First-principles data

With PBEsol ΔSCF on HSE06 geometries, we obtain for a Si atom (bonded to 3 O at 1.62 to 1.63 Å and 1 Si at 2.55 Å; 1.3 Å from the defect's centre; 5.3 Å into the amorphous SiO2 from the interface) at an O vacancy (charge 0; 5.5 Å into the amorphous SiO2 from the interface) in a stack of Si(110)–SiO₂ interface (remark: atoms' shifts narrowly missed their lab check; one small model of the interface; the frozen core made Si's shifts 12% too large in test molecules) a core-level Si 2p binding-energy shift (relative to the same atom without the defect) of -0.54 eV, an initial-state part of the Si 2p shift (relative to the same atom without the defect) of 0.04 eV and a final-state (screening) part of the Si 2p shift (relative to the same atom without the defect) of -0.58 eV.